Simulation summary

HCO adsorbed on Ir(111) precovered with 1.9 (Cp) per nm², 1.61 nm² cell by rev-vdW-DF2 (remark: this method missed its lab check on clean surfaces; the layer has a lower arrangement that the search missed; the clean surface's cell may differ in width) → change in adsorption energy from the clean surface (positive if weaker) 0.11 eV
ordered Hf0.5Zr0.5O2 in Pc, scandium–nitrogen defect pair (ScHf–NO), polar orthorhombic phase, Hf and Zr in alternate (001) planes, charge 0, on the O site with 2 Hf at 2.04 to 2.13 Å and 1 Zr at 2.17 Å, atom: N with 1 O at 1.52 Å, 1 Hf at 2.13 Å, 1 Sc at 2.21 Å and 2 Zr at 2.25 to 2.84 Å, part of the defect by r2SCAN meta-GGA → Bader charge of N (ground state) -0.98 e
AlH2(N(CH3)2) adsorbed on Al-terminated NiAl(100) by rev-vdW-DF2 (remark: this method missed its lab check on binding energies) → harmonic free energy of adsorption at 10 Pa (200 °C) -1.61 eV, harmonic free energy of adsorption at 10 Pa (300 °C) -1.32 eV, harmonic free energy of adsorption at 10 Pa (400 °C) -1.02 eV
β-Ga2O3 (010) surface without adsorbates, C atom (in C6H18HfN3; bonded to 3 H and N; 2.0 Å above the adsorbate-free surface's top heavy atom; one of 5 alike) of the adsorbed product of the step Hf(NMe2)4 → Hf(NMe2)3* + NMe2*, coverage 0.73 per nm² by r2SCAN ΔSCF on r2SCAN+rVV10 geometries (remark: its lab check passed, but had no case like this; the surface is metastable, as it has a lower form; the product may have lower forms) → core-level C 1s binding energy (from the vacuum level of the adsorbate-free surface, calibrated to one measured line) 291.53 eV
amorphous In-Ga oxide (In:Ga = 2:1), O atom (neighbours Ga at 1.90 Å (which has 5 O), In at 2.10 Å (4 O), In at 2.25 Å (6 O); 2.46 Å from the defect) at an O vacancy with one H 4.1 Å away (charge -1; as H on metal; the missing O was bonded to 1 In and 2 Ga; the metals nearest to the vacant site are In at 1.6 Å, In at 1.6 Å, In at 2.9 Å, In at 3.2 Å and Ga at 3.5 Å) by LAK on r2SCAN geometries (remark: such values missed their lab check; a learned potential made the glass; metals trap two of the electrons, and in HSE06 such forms are almost never as stable as charge +1) → quadrupole coupling C_Q of ¹⁷O 3.81 MHz, field-gradient asymmetry η 0.67
tetragonal GeO2, niobium incorporated on the germanium sublattice (NbGe), net spin 0 μB at charge +1 and 1 μB at charge 0 by r2SCAN meta-GGA (remark: such values missed their lab check) → emission width at 0 K (hole capture at charge 0) 0.56 eV
monoclinic HfO2, tin–sulfur defect pair (SnHf–SO), charge +4, at a 3-fold site of O, C1 symmetry, local vibrational mode: the 2nd highest of 2, mainly a stretch of O-S by r2SCAN meta-GGA → share of the mode's kinetic energy (on an O 1.59 Å from the defect's S) 0.65, share of the mode's kinetic energy (on the defect's S) 0.26
AlN in P6_3mc, (10-10) cleavage through a layer of substitutional Zn on Al sites, wurtzite structure, 1.62 Zn per nm² or 1 per 4 primitive cells of the plane, neutral cell, cut between atomic planes 1.79 Å apart, with Al and N outermost on both sides by r2SCAN meta-GGA → traction (at a rigid opening of 0.25 Å) 36.2 GPa, traction (at a rigid opening of 0.45 Å) 42.0 GPa, traction (at a rigid opening of 0.65 Å) 39.7 GPa, traction (at a rigid opening of 0.9 Å) 32.5 GPa, traction (at a rigid opening of 1.4 Å) 17.8 GPa, traction (at a rigid opening of 2.2 Å) 5.67 GPa
GaN(10-10), clean surface, band of the Ga-N stretch of N bonded to three Ga and Hf (mixed with the symmetric Hf-N stretch of N bonded to three Ga and Hf; the higher in wavenumber of 2 such; one mode per cell) at the reacting site after the step HfCl4 → HfCl3* + Cl*, 1.0 nm² cell by rev-vdW-DF2 (remark: the product may have lower forms) → harmonic wavenumber 504 cm-1
hydroxylated bixbyite In2O3(111), OH_br density = 3.4 nm⁻² (br = bridging), reaction O-H* + SnBr4 → O-SnBr3* + HBr (first ligand exchange), 1.78 nm² cell by RPBE//r2SCAN+rVV10 (remark: r2SCAN+rVV10 missed its lab check on barriers; a lower path may exist; the saddle may be that of another motion) → activation barrier (from an intermediate) 1.46 eV, transition-state energy (relative to the separated reactants) 1.08 eV, reverse barrier (from an intermediate) 0.42 eV, overall barrier (largest rise from any state to a later one, desorption included) 1.52 eV
GaP, zinc–silicon defect pair (ZnGa–SiGa), in its lowest form at each charge by r2SCAN meta-GGA (remark: not checked against measurements) → lowest principal value of the elastic dipole (positive if it expands the crystal) (charge 0) -2.8 eV, middle principal value of the elastic dipole (positive if it expands the crystal) (charge 0) -2.5 eV, highest principal value of the elastic dipole (positive if it expands the crystal) (charge 0) -2.5 eV
SiH2Cl2* → SiHCl2* + H* on the Si-terminated TaSi2(10-12) surface with 3.9 N(CH3)2/nm² preadsorbed, 1.53 nm² cell by r2SCAN+rVV10//rev-vdW-DF2 (remark: the same calculation in rev-vdW-DF2 missed its lab check on clean surfaces' barriers; the layer rearranges into a higher form than its reference, and a lower one may exist; getting through the layer probably has a higher barrier) → energy of the transition state relative to the gas-phase reactant -0.15 eV